PbBi₂Po₂ (P3̄m1) | r²SCAN+rVV10 | LSPR quality factor −ε′/ε″ (λ = 350 nm) 2.15